Compound, Symmetry, Method, Remark, ΔE_mix vs. C2/c V2OF4 and C2/c V2OH4 [meV/atom]
triclinic V4O2HF7, P1, HISS, doubtful: the cell and its end members may not have kept one structure, -41.51